DFT results

RS-DDH gives P substituting for S (next to 3 Ba, 1 Ca and 2 Sr) in Ba2SrCaS4 (space group P2/m) (1 in 16) a net spin moment of the cell of 1 μB.
r2SCAN gives hafnium at the scandium position (site 2 of 3) in tetragonal LaSc₃Zn₄ (space group No. 123) (1-in-12 replacement) a density of states within about 0.4 eV of the Fermi level of 0.833 states/eV per atom.
GAM gives tetragonal TiCrCo₂ (space group No. 123) (remark: doubtful) a density of states within about 0.4 eV of the Fermi level of 0.654 states/eV per atom, a spin polarisation near the Fermi level of 44.77 % and a largest spin moment on one atom of 2.434 μB.
HSEsol predicts that silver at the gold position (next to 6 Al and 3 Sc) in hexagonal ScAuAl (space group No. 190) (1-in-12 replacement) (remark: doubtful: the cells may differ in a second way, such as a distortion that only some of them made, so their differences needn't come from the stated change) has a density of states within about 0.4 eV of the Fermi level of 0.205 states/eV per atom.
LDA predicts that germanium at the aluminum position (next to 4 Pt) in tetragonal Pt₂CuAl₃ (space group No. 115) (1-in-12 replacement) (remark: doubtful: it includes the strain energy of another functional's geometry) has a substitution energy of 0.77 eV.
rVV10 gives a neutral selenium-on-sulfur antisite (site 1 of 3) in monoclinic ZrSnS₃Se (space group No. 8) (36-atom supercell) a density of states within about 0.4 eV of the Fermi level of 0.260 states/eV per atom.
HSE06 gives CdAlInO4 (space group Imma) an elastic Debye temperature of 469.8 K.
LDA predicts that Sb substituting for Pb in CaPb4S5 (space group I4/m) (1 in 12) has a substitution energy of 1.48 eV.